{"formula": "monoclinic MnWO4(010) slab", "sg": "P2/c, #13", "case": "on: cation", "xc": "r²SCAN+U", "adsorption energy of atomic oxygen on a metal or metalloid cation [eV]": 3.33}
{"formula": "trigonal Ca2VO3(10-12) slab", "sg": "P-3m1, #164", "case": "on: cation", "xc": "r²SCAN+U", "adsorption energy of atomic oxygen on a metal or metalloid cation [eV]": -0.71}